Simulation summary

KLiBe2F6 (space group I41/a) by r²SCAN, on the structure from r²SCAN+rVV10, of the electrons alone, at long wavelengths → r2SCAN refractive index 1.334, r²SCAN-calculated refractive index anisotropy Δn 0.004